Simulation summary

According to r2SCAN+rVV10, cubic perovskite SrNiO3 (remark: doubtful) has a net magnetic moment μ of 0.28 Bohr magnetons per atom.

According to r²SCAN, MgMn2C [R3m] has a net magnetic moment μ of 1.20 Bohr magnetons per atom.

According to HSE06, tetragonal Br4 Np1 [I41/amd, tetragonal] (+2.25% biaxial strain in the (100) plane, other dimensions held) has a net magnetic moment μ of 0.60 Bohr magnetons per atom.

At the GGA-PBEsol level, orthorhombic Ag1 Ba4 Ni1 O8 [Cmmm, orthorhombic] (-1% uniaxial strain along [100]) shows a net magnetic moment μ of 0.05 Bohr magnetons per atom.